Simulation summary

compound, symmetry, theory, incompressibility [GPa]
lithium scandium rhodium antimonide (LiScRhSb), "F-43m, cubic", r²SCAN, 117
magnesium titanium vanadium nitride (Mg₃Ti₂VN₆), "C2/m, monoclinic", r²SCAN, 216
Al3 La1 Rh1 Si2 Y2, "Amm2, orthorhombic", r²SCAN, 95
molybdenum oxydibromide, "C2/m, monoclinic", r2SCAN+U+rVV10, 38
Cs2KLi2I5, C2/m, r²SCAN, 12
potassium indium telluride (KInTe₂), "I4/mcm, tetragonal", r2SCAN+rVV10, 22
Al1 B3 Mo2 O9, "P-3c1, trigonal", r2SCAN+U, 204
Mn₂FeRu intermetallic, "I4/mmm, tetragonal", r²SCAN, 129